Simulation summary

With perturbation theory (r²SCAN), we obtain for Mo3Te2Se4 in C2/c (temperature: 900, bands: hse06, carriers: electrons, doping: 19) an electronic permittivity, as AMSET was given it of 13.7.

With r²SCAN, we obtain for BiAl3In2Sb4 in R3m, #160 an electronic permittivity by r2SCAN of 12.12.

Calculations on the (001) surface of KBe4AlAsP3 in Imm2 with r²SCAN+rVV10 yield a surface energy of 0.50 J/m2.

With r²SCAN, we obtain for rhombohedral potassium niobium oxide a calculated least direct gap of 3.65 eV.

Calculations on Sc4O3 in Cmmm (spin-orbit: if heavy) with anisotropic Eliashberg theory in r²SCAN yield a superconducting temperature by anisotropic Eliashberg theory in r2SCAN, with any correction for spin-orbit coupling of 8.9 K.

Calculations on SnKSb in P6_3mc, #186 (temperature: 600, bands: hse06, carriers: electrons, doping: 19) with strained cells' levels (r²SCAN, without spin-orbit coupling) yield an electrons' deformation potential of 2.5 eV.

Calculations on PS2 in P-3m1 with optB86b-vdW yield a density of 2.90 g/cm³, an energy above competing phases of 95 meV/atom and a states at Fermi level of 0.37 per eV per atom.

With r²SCAN+rVV10, we obtain for RuMg2B6 in Pbam, #55 a net magnetic moment of 0.00 μB/atom.

Calculations on RuTi3O8 in P2/m, #10 with r²SCAN+U yield a bulk modulus of 242 GPa.

With r²SCAN+U, we obtain for VPtO4 in Pmc2_1, #26 a shear modulus of 59 GPa and a Young's modulus of 156 GPa.

With r²SCAN's bands fitted to HSE06's (with spin-orbit coupling), we obtain for CuTeSeI in P21/c (temperature: 600, bands: hse06, carriers: holes, doping: 19) a band gap of the bands used, in HSE06 with spin-orbit coupling of 1.69 eV.

Calculations on Bi2SnMg4Ca in P6_3/mmc, #194 with AMSET without the carriers' screening of phonons (r²SCAN's bands fitted to HSE06's, with spin-orbit coupling) yield a mobility of electrons at 900 K by AMSET of 47 cm²/(V s), a peak power factor with electrons at 900 K by AMSET of 38.8 μW/(cm K²), a Seebeck coefficient with 10¹⁹ electrons per cm³ at 900 K by AMSET of -269 μV/K, a peak figure of merit with electrons at 900 K for an assumed lattice of 1.14, a mobility of electrons at 900 K by AMSET along the second-best axis of 51 cm²/(V s) and a rate at which polar phonons scatter electrons in the pure crystal at 900 K of 100.1 per ps.

Calculations on PdCuO2 in I4_1/amd, #141 with r²SCAN+U yield a density of 7.18 g/cm³.

Calculations on zinc-blende InSb in F-43m (temperature: 300) with r²SCAN+rVV10 yield a lattice thermal conductivity in its best direction at 300 K by the Boltzmann equation in r2SCAN of 15.72 W/(m K), a mean lattice thermal conductivity with one isotope of each element at 300 K by the Boltzmann equation in r2SCAN of 15.84 W/(m K), a share of the heat-carrying phonons' scattering that is by four-phonon collisions in r2SCAN with dispersion forces at 300 K of 24 %, a free path beyond which half of the heat is carried at 300 K by the Boltzmann equation in r2SCAN of 341.1 nm, a lattice thermal conductivity along a at 300 K by the Boltzmann equation in r2SCAN of 15.72 W/(m K) and a lattice thermal conductivity along b at 300 K by the Boltzmann equation in r2SCAN of 15.72 W/(m K). Experiment gives InSb (F-43m) a thermal conductivity of 17 W/(m K) (zincblende, 298 K).

With HSE, we obtain for Ga2Co2GeO8 in C2/m, #12 (temperature: 300) a lattice thermal conductivity in its best direction at 300 K by the Boltzmann equation in HSE06 of 47.96 W/(m K), a mean lattice thermal conductivity with one isotope of each element at 300 K by the Boltzmann equation in HSE06 of 29.27 W/(m K), a share of the heat-carrying phonons' scattering that is by four-phonon collisions at 300 K by the Boltzmann equation in HSE06 of 5.3 %, a free path beyond which half of the heat is carried at 300 K by the Boltzmann equation in HSE06 of 126.6 nm, a lattice thermal conductivity along a at 300 K by the Boltzmann equation in HSE06 of 16.71 W/(m K) and a lattice thermal conductivity along b at 300 K by the Boltzmann equation in HSE06 of 47.96 W/(m K).

Calculations on ZnBe15O16 in R3m with HSE yield a calculated band gap of 3.71 eV.

With r²SCAN+rVV10, we obtain for the (101) surface plane of As2Se3 (arsenic(III) selenide) in C2/m, #12 a surface energy of 0.25 J/m2.

Calculations on RhRu4FeSc4 in P4/m, #83 with r²SCAN yield a formation energy of -0.54 eV/atom.

Calculations on TiZnSb2 in I-42d with r²SCANh yield a volume of 29.6 Å³/atom.

With r²SCAN+U, we obtain for Ni9ZnO10 in P-1, #2 a bulk modulus of 211 GPa.

With r²SCAN+rVV10, we obtain for HgCaO2 in C2/m, #12 a volume of 16.3 Å³/atom.

Calculations on Au12Re3WTa8 in P4mm, #99 with r²SCAN yield a bulk modulus of 195 GPa.

Calculations on Os4YCa in P6_3mc, #186 with GGA-PBEsol yield a volume of 17.4 Å³/atom.

With r²SCAN, we obtain for the (116) surface plane of RuB (ruthenium monoboride) in I4_1md, #109 a surface energy of 2.60 J/m2.